Computed values

orthorhombic Nb2O5 (Pmmn) (-1% biaxial strain parallel to (010)) was studied in DFT-PBEsol, where its energy relative to the unstrained structure equals 2.539 meV atom⁻¹ and its average of the two in-plane principal stresses (tension taken as positive) equals -2.707 GPa. Within DFT-PBEsol, Sn3SiGe2 (Imm2) (+2% biaxial strain in the (001) plane) is found to have an energy relative to the unstrained structure of 5.461 meV atom⁻¹ and an average of the two in-plane principal stresses (tension taken as positive) of 1.605 GPa. Within DFT-PBE, LaLuAl2O6 (R32) (-1.2% biaxial strain in the (0001) plane) is found to have an energy relative to the unstrained structure of 4.727 meV atom⁻¹ and an average of the two in-plane principal stresses (tension taken as positive) of -5.637 GPa. trigonal MoNb3S7Se (P3m1) (+0.5% biaxial strain parallel to (0001)) was studied in PBE+D3(BJ), where its energy relative to the unstrained structure equals 0.531 meV atom⁻¹ and its average of the two in-plane principal stresses (tension taken as positive) equals 1.190 GPa. Within GFN1-xTB (tight binding), a sheet of C (-2.4% biaxial strain in its plane) is found to have an energy relative to the unstrained structure of 48.49 meV atom⁻¹ and a mean in-plane stress (σxx + σyy)/2 (negative in compression) of -13.13 N/m. Within GFN1-xTB (tight binding), orthorhombic Ga5As4Sb (Imm2) (biaxially strained by +1.5% in the (010) plane, cell otherwise fixed) is found to have an energy relative to the unstrained structure of 4.452 meV atom⁻¹ and an average of the two in-plane principal stresses (tension taken as positive) of 1.831 GPa. C40 Sn2Hf (+1.2% biaxial strain parallel to (0001)) was studied in DFT-r2SCAN (remark: doubtful), where its energy relative to the unstrained structure equals 4.368 meV atom⁻¹. orthorhombic Ni4PdPtFe2 (Pmmm) (-1% biaxial strain parallel to (001)) was studied in PET-OMat-S (machine-learned potential), where its energy relative to the unstrained structure equals 1.850 meV atom⁻¹ and its average of the two in-plane principal stresses (tension taken as positive) equals -2.420 GPa. Within DFT-PBEsol, rhombohedral SnGe3Si12 (R3m) (-0.75% biaxial strain parallel to (0001)) is found to have an energy relative to the unstrained structure of 1.499 meV atom⁻¹ and an average of the two in-plane principal stresses (tension taken as positive) of -1.491 GPa. trigonal Se (P3_221) (biaxially strained by +1.6% in the (10-10) plane, cell otherwise fixed) was studied in PBE+D3(BJ), where its energy relative to the unstrained structure equals 2.557 meV atom⁻¹ and its average of the two in-plane principal stresses (tension taken as positive) equals 1.440 GPa. Within PET-OMat-S (machine-learned potential), Al2AsSb (R3m) (-1.5% biaxial strain in the (0001) plane) is found to have an energy relative to the unstrained structure of 4.848 meV atom⁻¹ and an average of the two in-plane principal stresses (tension taken as positive) of -1.934 GPa. cubic BaTiO3 (Pm-3m) (+1.6% biaxial strain in the (001) plane, other dimensions held) was studied in PET-OMat-S (machine-learned potential), where its energy relative to the unstrained structure equals 7.485 meV atom⁻¹ and its average of the two in-plane principal stresses (tension taken as positive) equals 5.474 GPa. Within PBE+D3(BJ), orthorhombic MoW3Se8 (Imm2) (-1.6% biaxial strain parallel to (010)) is found to have an energy relative to the unstrained structure of 7.715 meV atom⁻¹ and an average of the two in-plane principal stresses (tension taken as positive) of -3.913 GPa. Within PET-OMAD-S (machine-learned potential), tetragonal AlGaSb2 (P-4m2) (-1% biaxial strain parallel to (001)) is found to have an energy relative to the unstrained structure of 1.369 meV atom⁻¹ and an average of the two in-plane principal stresses (tension taken as positive) of -0.773 GPa. monoclinic Ge2SbPO (Cm) (biaxially strained by -2.25% in the (100) plane, cell otherwise fixed) was studied in DFT (LDA), where its energy relative to the unstrained structure equals 9.507 meV atom⁻¹ and its average of the two in-plane principal stresses (tension taken as positive) equals -3.414 GPa. Within GFN1-xTB (tight binding), tetragonal In5P3As2 (I-4m2) (ε_[100] = -1%, uniaxial) is found to have an energy relative to the unstrained structure of 0.498 meV atom⁻¹ and a longitudinal stress in uniaxial tension (+) or compression (−) of -0.591 GPa. Within PET-OMAD-S (machine-learned potential), monoclinic GeSiN2O (P2_1) (+1.5% biaxial strain parallel to (100)) is found to have an energy relative to the unstrained structure of 4.046 meV atom⁻¹ and an average of the two in-plane principal stresses (tension taken as positive) of 3.281 GPa. rhombohedral AlIn3P2Sb2 (R3m) (uniaxial strain ∥ [11-20]: +1%, transverse dimensions constant) was studied in DFT-PBEsol, where its energy relative to the unstrained structure equals 0.651 meV atom⁻¹ and its longitudinal stress in uniaxial tension (+) or compression (−) equals 0.809 GPa. Within PET-OMAD-S (machine-learned potential), tetragonal In2PAs (P-4m2) (+1% biaxial strain parallel to (001)) is found to have an energy relative to the unstrained structure of 1.226 meV atom⁻¹ and an average of the two in-plane principal stresses (tension taken as positive) of 0.728 GPa. Within DFT-PBE, tetragonal Hf2SrBaO6 (P4/mmm) ([110], [001] shear strain component = +1.5%) is found to have an energy relative to the unstrained structure of 0.853 meV atom⁻¹ and a shearing stress of 1.279 GPa. cubic Zn2NaKF6 (Fm-3m) (ε_[001] = -3%, uniaxial) was studied in PW91, where its energy relative to the unstrained structure equals 4.422 meV atom⁻¹ and its longitudinal stress in uniaxial tension (+) or compression (−) equals -3.997 GPa. hexagonal GaLuO3 (P6_3/mmc) ([0001], [11-20] shear strain component = +2.25%) was studied in SevenNet-l3i5 (machine-learned potential), where its energy relative to the unstrained structure equals 2.020 meV atom⁻¹ and its shearing stress equals 2.372 GPa. Within GFN1-xTB (tight binding), spinel MgGa2O4 (Fd-3m) (+4.5% biaxial strain in the (001) plane, other dimensions held) is found to have an energy relative to the unstrained structure of 27.07 meV atom⁻¹ and an average of the two in-plane principal stresses (tension taken as positive) of 7.815 GPa. Within PET-OMat-S (machine-learned potential), InGaP2 (P3m1) (+2% uniaxial strain along [11-20]) is found to have an energy relative to the unstrained structure of 2.707 meV atom⁻¹ and a longitudinal stress in uniaxial tension (+) or compression (−) of 1.830 GPa. Within SevenNet-l3i5 (machine-learned potential), monoclinic Ta2HfMgO8 (C2) (ε_[001] = +1%, uniaxial) is found to have an energy relative to the unstrained structure of 0.998 meV atom⁻¹ and a longitudinal stress in uniaxial tension (+) or compression (−) of 2.834 GPa. Within Stillinger-Weber (force field), zinc-blende ZnSe (F-43m) (+2% biaxial strain in the (001) plane) is found to have an energy relative to the unstrained structure of 5.377 meV atom⁻¹ and an average of the two in-plane principal stresses (tension taken as positive) of 1.927 GPa. TaNb2VO10 (Pm) (-1.5% uniaxial strain along [100], other dimensions held) was studied in DFT-PBEsol, where its energy relative to the unstrained structure equals 2.899 meV atom⁻¹ and its longitudinal stress in uniaxial tension (+) or compression (−) equals -4.385 GPa. β-Sn3N4 (P63/m) (-1.5% uniaxial strain along [11-20]) was studied in DFT-PBE, where its energy relative to the unstrained structure equals 0.869 meV atom⁻¹ and its longitudinal stress in uniaxial tension (+) or compression (−) equals -0.978 GPa. tetragonal Ni9Fe2Mn (P4/mmm) (+1.6% biaxial strain parallel to (001)) was studied in MEAM (force field), where its energy relative to the unstrained structure equals 4.480 meV atom⁻¹ and its average of the two in-plane principal stresses (tension taken as positive) equals 3.889 GPa. Within rigid-ion Morse (force field), tetragonal SnZrBa2O6 (P4/mmm) (biaxially strained by +2.4% in the (110) plane, cell otherwise fixed) is found to have an energy relative to the unstrained structure of 19.16 meV atom⁻¹ and an average of the two in-plane principal stresses (tension taken as positive) of 8.274 GPa. rhombohedral Tl8C4Te2SeS (R3m) (biaxially strained by +2% in the (11-20) plane, cell otherwise fixed) was studied in PBE+D4 (remark: doubtful: it includes the strain energy of another functional's geometry), where its energy relative to the unstrained structure equals -3.720 meV atom⁻¹. TiN (ε_[110] = -1%, uniaxial) was studied in MEAM (force field), where its energy relative to the unstrained structure equals 1.496 meV atom⁻¹ and its longitudinal stress in uniaxial tension (+) or compression (−) equals -5.057 GPa.